| Crystal | System | Functional | Remark | Result |
|---|---|---|---|---|
| reaction TiI* → Ti* + I* on Si/Ti-terminated C54-TiSi2(131) (axes a < b < c) | - | harmonic transition-state theory on rev-vdW-DF2 | this method missed its lab check on barriers | log10(k_f/s⁻¹) at 200 °C 4.8; log10(k_f/s⁻¹) at 300 °C 6.1; log10(k_f/s⁻¹) at 400 °C 7.0; log10 of the backward rate constant in site⁻¹ s⁻¹ at 300 °C and unit coverages 12.3 |
| reaction Ru(C6H6)(chd)* → Ru(cyclo[CCHCHCHCHCH])(chd)* + H* on Ru(0001) precovered with 7.5 H per nm² | 1.59 nm² cell, chd: 1,3-cyclohexadiene | harmonic transition-state theory on r2SCAN+rVV10//rev-vdW-DF2 | the same calculation in rev-vdW-DF2 missed its lab check on clean surfaces' barriers; may be too fast, as any rise to the separated fragments isn't counted | log10(k_f/s⁻¹) at 200 °C 4.8; log10(k_f/s⁻¹) at 300 °C 6.3; log10(k_f/s⁻¹) at 400 °C 7.4 |